First-principles data

* epsilon1-copper germanide (#59), +2% biaxial strain in the (010) plane: r2SCAN longest distance from Ge to its first shell of neighbours 2.687 Å, strain normal to the (010) plane -2.191 %